## Ge-Ce co-doped m-Hf₀.₅Zr₀.₅O₂ (P21/c), 6.25 cat% Ge and 6.25 cat% Ce, no applied stress, one SQS realization with cell contents Hf₁₄Zr₁₄Ge₂Ce₂O₆₄
r²SCAN+rVV10 results
Ge effective coordination number: 5.2
d_mean(Ge), bond length: 1.905 Å
Hf effective coordination number: 6.5
d_mean(Hf), bond length: 2.124 Å
Zr effective coordination number: 6.4
d_mean(Zr), bond length: 2.126 Å